Simulation summary

crystal  symmetry  system  method  remark  result  observed
Ba2CuO3  Immm  -2.4% uniaxial strain along [010]  SCAN+rVV10  -  density of states within about 0.2 eV of the Fermi energy 0.116 states/eV per atom  -
Cu4Ni3Rh  I4/mmm, No. 139  under an applied pressure of 20 GPa  WC  -  density of states within about 0.2 eV of the Fermi energy 1.420 states/eV per atom; spin polarisation near the Fermi level -29.06 %; maximum spin magnetic moment on a single atom 0.318 μ_B  -
β1-Ni3Si  -  biaxially strained by +2% in the (110) plane  DFT-r2SCAN  -  density of states within about 0.2 eV of the Fermi energy 0.567 states/eV per atom; mean Fermi velocity ⟨vF⟩ 1.551 10⁵ m/s; elastic strain energy 11.51 meV per atom; average of the two in-plane principal stresses (tension taken as positive) 8.634 GPa  -
wurtzite MnTe  -  biaxially strained by +1% in the (10-10) plane  DFT-PBEsol  not the ground state  density of states within about 0.2 eV of the Fermi energy 0.663 states/eV per atom; mean Fermi velocity ⟨vF⟩ 1.273 10⁵ m/s; spin polarisation near the Fermi level -74.01 %; maximum spin magnetic moment on a single atom 4.293 μ_B; elastic strain energy 0.820 meV per atom; average of the two in-plane principal stresses (tension taken as positive) 0.490 GPa  unstrained MnTe (NiAs type, P63/mmc): ordered moment 5 μB (for Mn)
NiAs-type NbS  -  -  GW (G0W0 from PBEsol)  -  density of states within about 0.2 eV of the Fermi energy 0.665 states/eV per atom; mean Fermi velocity ⟨vF⟩ 5.651 10⁵ m/s  -
Hg2Mg3Pd4  P-3m1, No. 164  -  revTPSS  -  density of states within about 0.2 eV of the Fermi energy 0.354 states/eV per atom  -
HgSn2Se3  I4/mmm  -  DFT-r2SCAN  -  density of states within about 0.2 eV of the Fermi energy 0.302 states/eV per atom  -
Pt7Ti  I4/mmm, No. 139  -  vdW-DF2  -  density of states within about 0.2 eV of the Fermi energy 0.939 states/eV per atom  -
Co5Mo  Cmmm, No. 65  +3% biaxial strain in (100), no Poisson relaxation  DFT-PBEsol  -  density of states within about 0.2 eV of the Fermi energy 1.290 states/eV per atom; spin polarisation near the Fermi level -36.39 %; maximum spin magnetic moment on a single atom 1.285 μ_B; elastic strain energy 29.30 meV per atom; average of the two in-plane principal stresses (tension taken as positive) 13.71 GPa  -
CoPd6Ta  P-6m2, No. 187  cell parameters taken from TaNbPd6  HSEsol  doubtful: the run may have ended in a false, metastable or unconverged electronic or spin state  density of states within about 0.2 eV of the Fermi energy 0.417 states/eV per atom; spin polarisation near the Fermi level -37.31 %  -
Hf5TaAg2  P-4m2  +2.4% uniaxial strain along [001], other dimensions held  r2SCAN+SOC  -  density of states within about 0.2 eV of the Fermi energy 0.882 states/eV per atom  -
BaCaNbO6Ta  F-43m, No. 216  -  SCAN+rVV10  -  density of states within about 0.2 eV of the Fermi energy 0.256 states/eV per atom  -
C2Ge2PbSi3  P-4m2, No. 115  cell parameters taken from SnSi3C2Ge2  mTASK  -  density of states within about 0.2 eV of the Fermi energy 0.148 states/eV per atom  -
ordered Bi2Se0.5Te2.5  Imm2, No. 44  -  MN12-L  -  density of states within about 0.2 eV of the Fermi energy 0.606 states/eV per atom  -
Ir2NiSe4  C2/m, No. 12  ε = -2.4% along [001], all other strain components zero  DFT-HSE06  -  density of states within about 0.2 eV of the Fermi energy 0.441 states/eV per atom  -
AgSbSn  P3m1, No. 156  biaxially strained by +0.5% in the (0001) plane  HSE12s  -  density of states within about 0.2 eV of the Fermi energy 0.365 states/eV per atom; mean Fermi velocity ⟨vF⟩ 8.944 10⁵ m/s  -
Rb2AgRuF6  Fm-3m  -  revTPSS  -  density of states within about 0.2 eV of the Fermi energy 0.832 states/eV per atom; spin polarisation near the Fermi level -100 %; maximum spin magnetic moment on a single atom 0.819 μ_B  -
As3MoPW  Cm, No. 8  -  DFT-r2SCAN  -  density of states within about 0.2 eV of the Fermi energy 0.282 states/eV per atom  -
TaNi6Si  P4/mmm  -  DFT-r2SCAN  -  density of states within about 0.2 eV of the Fermi energy 0.485 states/eV per atom  -
CNSi2V4  P-3m1, No. 164  -  DFT-PBEsol  -  density of states within about 0.2 eV of the Fermi energy 0.740 states/eV per atom; GH 116.4 GPa; isotropic Young's modulus in the Voigt–Reuss–Hill (VRH) scheme 297.0 GPa; elastic constant C11 324.2 GPa; elastic constant C12 138.7 GPa; elastic constant C13 179.6 GPa  -
Ge3Ru4Ti  I4/mmm, No. 139  -  PBEsol+SOC  -  density of states within about 0.2 eV of the Fermi energy 0.140 states/eV per atom  -
V7Zn  I4/mmm, No. 139  -  DFT-HSE06  -  density of states within about 0.2 eV of the Fermi energy 0.863 states/eV per atom  -
TaNbMo2  Pmmm  -3% biaxial strain in the (010) plane  rSCAN  -  density of states within about 0.2 eV of the Fermi energy 0.648 states/eV per atom; mean Fermi velocity ⟨vF⟩ 7.112 10⁵ m/s  -
NbS2  P-6m2, No. 187  under an applied pressure of 4 GPa  DFT (LDA)  -  density of states within about 0.2 eV of the Fermi energy 0.895 states/eV per atom; mean Fermi velocity ⟨vF⟩ 2.636 10⁵ m/s  -
Hf2SnSe3Te3  P3m1  -  HSE12s  doubtful: the average over energy may be far from the value at the Fermi level itself, and can even change the other way  density of states within about 0.2 eV of the Fermi energy 0.115 states/eV per atom  -
Po  P3221  -  DFT-PBEsol  -  density of states within about 0.2 eV of the Fermi energy 0.127 states/eV per atom; mean Fermi velocity ⟨vF⟩ 4.901 10⁵ m/s  -
HfZrTaS6  -  sheet, +2.4% biaxial strain in its plane  DFT-HSE06  -  density of states within about 0.2 eV of the Fermi energy 0.216 states/eV per atom  -
AuMo2  I4/mmm, No. 139  under an applied pressure of 20 GPa  DFT-r2SCAN  -  density of states within about 0.2 eV of the Fermi energy 0.631 states/eV per atom; mean Fermi velocity ⟨vF⟩ 6.141 10⁵ m/s  -
B6K  Pm-3m, No. 221  -  DFT (LDA)  -  density of states within about 0.2 eV of the Fermi energy 0.255 states/eV per atom  -
Pd5Cu4  I4/mmm  -1% biaxial strain in the (100) plane  r2SCAN+SOC  -  density of states within about 0.2 eV of the Fermi energy 0.696 states/eV per atom  -
MnScSb2  P-3m1  -  DFT-PBEsol  -  density of states within about 0.2 eV of the Fermi energy 0.686 states/eV per atom; mean Fermi velocity ⟨vF⟩ 3.433 10⁵ m/s; spin polarisation near the Fermi level -4.09 %; GH 41.17 GPa; isotropic Young's modulus in the Voigt–Reuss–Hill (VRH) scheme 103.8 GPa; elastic constant C11 115.2 GPa  -
AgBi6Co  R-3, No. 148  -  DFT-PBEsol  -  density of states within about 0.2 eV of the Fermi energy 0.694 states/eV per atom; elastic constant C11 73.56 GPa; elastic constant C12 70.17 GPa; elastic constant C13 51.24 GPa; elastic constant C33 58.13 GPa; elastic constant C44 21.42 GPa  -